ZrTiPd [P4/nmm], (0 0 1) surface plane, 10.5 Å thick film
functional: r²SCAN
mean distance to the nearest neighbour: 2.786 Å
distance between the film's outermost nuclei: 8.381 Å
shortest distance between two atoms: 2.729 Å

Ba2Pd6SiAs [R-3m], (11-20) surface plane, 10.0 Å thick film
functional: r²SCAN
mean distance to the nearest neighbour: 2.573 Å
distance between the film's outermost nuclei: 9.235 Å
shortest distance between two atoms: 2.374 Å

Nb2CuC MAX phase, (11-20) surface plane, 7.8 Å thick film
functional: r²SCAN
mean distance to the nearest neighbour: 2.175 Å
distance between the film's outermost nuclei: 6.237 Å
shortest distance between two atoms: 2.067 Å

Au2Ag [Cmcm], (1 0 0) surface plane, 4.1 Å thick film
functional: r²SCAN
mean distance to the nearest neighbour: 2.816 Å
distance between the film's outermost nuclei: 2.404 Å
shortest distance between two atoms: 2.811 Å

MgCdZn2O4 [I-4m2], (1 0 0) surface plane, 4.4 Å thick film
functional: HSE
mean distance to the nearest neighbour: 2.050 Å
distance between the film's outermost nuclei: 2.739 Å
shortest distance between two atoms: 1.984 Å

MnNb2Ge [Ama2]
functional: GGA-PBEsol
mean distance to the nearest neighbour: 2.500 Å
lattice constant a: 4.969 Å
lattice constant b: 6.915 Å
lattice constant c: 6.875 Å
mean distance from Mn to its 14 nearest neighbours: 2.848 Å
mean distance from Nb to its 14 nearest neighbours: 2.853 Å

Ce2N2Se [P-3m1], (11-20) surface plane, 3.9 Å thick film
functional: HSE
mean distance to the nearest neighbour: 2.247 Å
distance between the film's outermost nuclei: 2.315 Å
shortest distance between two atoms: 2.063 Å

La6PAs5 [C2/m], (0 1 0) surface plane, 19.4 Å thick film
functional: r²SCAN
mean distance to the nearest neighbour: 3.018 Å
distance between the film's outermost nuclei: 17.35 Å
shortest distance between two atoms: 2.894 Å

LaTl5Te4 [C2/m], (1 0 0) surface plane, 9.9 Å thick film
functional: HSE
mean distance to the nearest neighbour: 3.255 Å
distance between the film's outermost nuclei: 7.853 Å
shortest distance between two atoms: 3.186 Å

Pt5Ni [Cmmm], (0 1 0) surface plane, 5.8 Å thick film
functional: GGA-PBEsol
mean distance to the nearest neighbour: 2.653 Å
distance between the film's outermost nuclei: 3.646 Å
shortest distance between two atoms: 2.652 Å

InAlPSb [P3m1], (11-20) surface, 6.3 Å film
functional: HSE
mean distance to the nearest neighbour: 2.511 Å
distance between the film's outermost nuclei: 5.201 Å
shortest distance between two atoms: 2.303 Å

Co2Pt2Ni3 [C2/m], (1 0 0) surface plane, 12.0 Å thick film
functional: GGA-PBEsol
mean distance to the nearest neighbour: 2.490 Å
distance between the film's outermost nuclei: 11.12 Å
shortest distance between two atoms: 2.448 Å

Rb2NaMnO4 [P21/m], (0 1 0) surface plane, 14.9 Å thick film
functional: HSE
mean distance to the nearest neighbour: 2.044 Å
distance between the film's outermost nuclei: 14.11 Å
shortest distance between two atoms: 1.656 Å

SnAu [Pm-3m], (1 1 0) surface plane, 14.8 Å thick film
functional: r²SCAN
mean distance to the nearest neighbour: 2.968 Å
distance between the film's outermost nuclei: 12.57 Å
shortest distance between two atoms: 2.940 Å

MgZr2Rh [P4mm], (110) surface, 4.6 Å film
functional: r²SCAN
mean distance to the nearest neighbour: 2.703 Å
distance between the film's outermost nuclei: 2.272 Å
shortest distance between two atoms: 2.532 Å

Ti3Nb2Ru5 [P2/m], (1 1 0) surface plane, 8.4 Å thick film
functional: r²SCAN
mean distance to the nearest neighbour: 2.523 Å
distance between the film's outermost nuclei: 7.508 Å
shortest distance between two atoms: 2.428 Å